| Formula | Space group | Case | Theory | Result |
|---|---|---|---|---|
| monoclinic ZnCa<sub>5</sub>O<sub>6</sub>(010) surface | C2/m | 5.0-Å-thick slab | vdW-DF3-opt2 | CBM depth below vacuum 2.4 eV |
| RuAgO3 | Pmmm | neutral H interstitial, 30-atom cell, from the pure elements | DFT (r2SCAN) | E<sub>f</sub> -0.2 eV |